We ran r2SCAN shifted to the HSE06 gap on Cs3VO2(SO4)2 in P2/c, no. 13 and found that its onset of direct absorption at 1 per μm is 5.06 eV, its calculated onset above band gap is 0.20 eV, its onset of direct absorption at 10 per μm is 5.11 eV, its direct absorption at 589 nm is 0.00 per μm and its efficiency of an ideal solar cell 0.5 μm thick by direct absorption is 0.0 %.
When Na2Nb2(P2O7)3 in P6_3/m, no. 176 is calculated with r2SCAN shifted to the HSE06 gap, the onset of direct absorption at 1 per μm is 4.63 eV, the calculated onset above band gap is 0.29 eV, the onset of direct absorption at 10 per μm is 4.75 eV, the direct absorption at 589 nm is 0.00 per μm and the efficiency of an ideal solar cell 0.5 μm thick by direct absorption is 0.0 %.
We ran r2SCAN shifted to the HSE06 gap on CaCu2F8 in I422 and found that its onset of direct absorption at 1 per μm is 4.06 eV, its calculated onset above band gap is 0.21 eV, its onset of direct absorption at 10 per μm is 4.18 eV, its direct absorption at 589 nm is 0.00 per μm and its efficiency of an ideal solar cell 0.5 μm thick by direct absorption is 0.0 %.
We ran r2SCAN shifted to the HSE06 gap on NaLi2CuF6 (sodium lithium copper fluoride) in R3, no. 146 and found that its onset of direct absorption at 1 per μm is 4.46 eV, its calculated onset above band gap is 0.23 eV, its onset of direct absorption at 10 per μm is 4.59 eV, its direct absorption at 589 nm is 0.00 per μm and its efficiency of an ideal solar cell 0.5 μm thick by direct absorption is 0.0 %.
We ran r2SCAN+rVV10 shifted to the HSE06 gap on C10H9F2N3O in P-1, no. 2 and found that its onset of direct absorption at 1 per μm is 4.62 eV, its calculated onset above band gap is 0.01 eV, its onset of direct absorption at 10 per μm is 4.75 eV, its direct absorption at 589 nm is 0.00 per μm and its efficiency of an ideal solar cell 0.5 μm thick by direct absorption is 0.0 %.
We ran r2SCAN shifted to the HSE06 gap on copper sulphate in P-1, no. 2 and found that its onset of direct absorption at 1 per μm is 4.04 eV, its calculated onset above band gap is 0.18 eV, its onset of direct absorption at 10 per μm is 4.11 eV, its direct absorption at 589 nm is 0.00 per μm and its efficiency of an ideal solar cell 0.5 μm thick by direct absorption is 0.0 %.
When MnSn2Br6 (manganese tin bromide) in C2/m, no. 12 is calculated with r2SCAN+U+rVV10 shifted to the HSE06 gap, the onset of direct absorption at 1 per μm is 3.33 eV, the calculated onset above band gap is 0.07 eV, the onset of direct absorption at 10 per μm is 3.92 eV, the direct absorption at 589 nm is 0.00 per μm and the efficiency of an ideal solar cell 0.5 μm thick by direct absorption is 2.0 %.
When SmYS2I2 in Pmm2, no. 25 is calculated with r2SCAN+rVV10 shifted to the HSE06 gap (remark: 4f levels left out), the onset of direct absorption at 1 per μm is 3.72 eV, the calculated onset above band gap is 0.23 eV, the onset of direct absorption at 10 per μm is 3.92 eV, the direct absorption at 589 nm is 0.00 per μm and the efficiency of an ideal solar cell 0.5 μm thick by direct absorption is 0.5 %.
We ran r2SCAN shifted to the HSE06 gap on Fr2Pb2Ge2O7 in P-3m1 and found that its onset of direct absorption at 1 per μm is 4.52 eV, its calculated onset above band gap is 0.10 eV, its onset of direct absorption at 10 per μm is 4.61 eV, its direct absorption at 589 nm is 0.00 per μm and its efficiency of an ideal solar cell 0.5 μm thick by direct absorption is 0.0 %.
When Nb15MoO40F in C2, no. 5 is calculated with r2SCAN shifted to the HSE06 gap, the onset of direct absorption at 1 per μm is 4.07 eV, the calculated onset above band gap is 0.77 eV, the onset of direct absorption at 10 per μm is 4.41 eV, the direct absorption at 589 nm is 0.00 per μm and the efficiency of an ideal solar cell 0.5 μm thick by direct absorption is 0.1 %.
We ran r2SCAN shifted to the HSE06 gap on Sr6Y2Al4O15 in C2 and found that its onset of direct absorption at 1 per μm is 6.06 eV, its calculated onset above band gap is 0.34 eV, its onset of direct absorption at 10 per μm is 6.88 eV, its direct absorption at 589 nm is 0.00 per μm and its efficiency of an ideal solar cell 0.5 μm thick by direct absorption is 0.0 %.
We ran r2SCAN shifted to the HSE06 gap on PZT 60/40 in Cmm2, no. 35 and found that its onset of direct absorption at 1 per μm is 4.21 eV, its calculated onset above band gap is 0.84 eV, its onset of direct absorption at 10 per μm is 4.55 eV, its direct absorption at 589 nm is 0.00 per μm and its efficiency of an ideal solar cell 0.5 μm thick by direct absorption is 0.0 %.